Calculated properties

Compound  Symmetry  Case  experiment  Theory  Remark  Result
orthorhombic CoNiB  Fmmm  -  -  PBE  doubtful: it includes the strain energy of another functional's geometry  E$_f$ -0.25 eV atom⁻¹
Ca3HgCu2O6  P2/m  -  -  PBE+D3(BJ)  doubtful: it includes the strain energy of another functional's geometry  E$_f$ -1.71 eV atom⁻¹
hexagonal Nb$_3$Co$_3$Ge$_2$Si  P$\bar{6}$  -  -  MACE-MPA-0 (machine-learned potential)  -  Voigt–Reuss–Hill shear modulus 78.09 GPa; Young's modulus E in the Hill approximation 207.2 GPa; C11 257.8 GPa; C12 141.6 GPa; C13 178.5 GPa; C33 301.5 GPa
HfTiN2  Pmmn  -  -  PBE  -  lattice parameter along the a axis 3.130 Å; b-axis length 4.420 Å; unit cell dimension c 6.235 Å; density 9.794 g/cm3; average nearest-neighbor distance 2.171 Å; min. N–1NN distance 2.138 Å
rhombohedral ordered In$_{0.5}$Ga$_{0.25}$Al$_{0.25}$P  R3m  pressure: 3 GPa  In0.5Ga0.25Al0.25P (alloy, F-43m) at ambient pressure: band gap 2.25 eV (disordered alloy, at direct-indirect crossover composition)  GW (G0W0 from PBE)  -  calculated E$_g$ 1.80 eV
hexagonal Zr$_3$Si$_3$N$_8$  P$\bar{6}$  -  -  MACE-MPA-0 (machine-learned potential)  -  Voigt–Reuss–Hill shear modulus 13.84 GPa; Young's modulus E in the Hill approximation 39.71 GPa; C11 107.1 GPa; C12 101.0 GPa; C13 72.09 GPa; C33 221.5 GPa
ZnBi$_2$S$_4$  -  sheet  -  r²SCAN  -  electron affinity χ 4.64 eV
2H-SiC  P6$_3$mc  uniaxially strained by -0.75% along [11$\bar{2}$0]  unstrained SiC (6H, P63mc): static permittivity 9.7  PBEsol  -  low-frequency dielectric constant 10.6